DFT results

[r2SCAN molecular dynamics] chlorinated rutile TiO2(110), with 2.6 terminal Cl and 2.6 bridging Cl per nm², recoil ejection of TiCl from the surface, 23.34 eV of recoil energy imparted along the outward normal to the entire TiCl moiety, attached via 5 Ti–O bonds with its Ti lying 2.21 Å beneath the topmost atom, 1.15 nm² simulation cell, 0 K, single run: force pulling the TiCl back (at 7.38 fs) = 4.56 eV/Å, force pulling the TiCl back (at 14.93 fs) = 7.96 eV/Å, force pulling the TiCl back (at 22.81 fs) = 9.10 eV/Å, force pulling the TiCl back (at 31.3 fs) = 6.44 eV/Å, force pulling the TiCl back (at 42.47 fs) = 5.97 eV/Å, force pulling the TiCl back (at 56.11 fs) = 3.88 eV/Å
[r2SCAN molecular dynamics] initially bare TiN(100), then modified (added Cl: 8.4 per nm²), recoil ejection of TiCl from the surface, kick along the outward normal to the group TiCl as a whole, which has 5 Ti-N bonds to the surface and whose Ti lies 2.21 Å below the highest atom, 0.71 nm² cell at 0 K, one trajectory after a recoil of 10.87 eV: force pulling the TiCl back (at 89.16 fs) = 1.40 eV/Å, force pulling the TiCl back (at 105.13 fs) = 1.90 eV/Å, force pulling the TiCl back (at 121.13 fs) = 2.08 eV/Å, force pulling the TiCl back (at 140.78 fs) = 1.62 eV/Å, force pulling the TiCl back (at 166.04 fs) = 0.73 eV/Å, force pulling the TiCl back (at 194.11 fs) = 0.33 eV/Å